r2SCAN+rVV10 gives the (150) facet of CsSb in Cmcm a surface energy γ of 0.29 J m⁻².
r2SCAN+rVV10 gives the (100) facet of Sc4Cs2O7 in C2/m a surface energy γ of 0.37 J m⁻².
r²SCAN gives the (11-20) facet of Sn6CrGe6Te13 in R3 (remark: perhaps lowered by a distortion) a surface energy γ of 0.27 J m⁻².
r2SCAN+rVV10 gives the (10-17) facet of Ba2PI in R-3m a surface energy γ of 0.45 J m⁻².
r²SCAN predicts that the (110) surface of W3Ru3C in Fd-3m has a surface energy γ of 2.74 J m⁻².
r²SCAN gives the (010) surface of SrCa2SnTe4 in Pmm2 a surface energy γ of 0.27 J m⁻².
r2SCAN+U predicts that the (001) facet of β′-MoO3 has a surface energy γ of 0.29 J m⁻².
r²SCAN gives the (100) facet of Cr3O5 in Cmcm a surface energy γ of 1.15 J m⁻².
r²SCAN gives the (100) facet of GaY4Se3 in Pm-3m a surface energy γ of 0.69 J m⁻².
r²SCAN predicts that the (112) facet of IrPO4 in Cmcm has a surface energy γ of 1.46 J m⁻².
r²SCAN predicts that the (123) facet of CoTc3Th2Si4 in Ibam (no spin) has a surface energy γ of 1.78 J m⁻².
r2SCAN+rVV10 gives the (10-11) surface of Pt2AgCd in R-3m a surface energy γ of 1.30 J m⁻².